Calculated properties

compound, space group, system, method, mean outward displacement of first-shell atoms from the defect site [Å], greatest distance moved by any host atom [Å]
ordered Ga0.625Al0.375As, No. 156, "neutral vacancy on the Ga sublattice (VGa) (site 4 of 5), 48-atom supercell", r²SCAN, -0.174, 0.200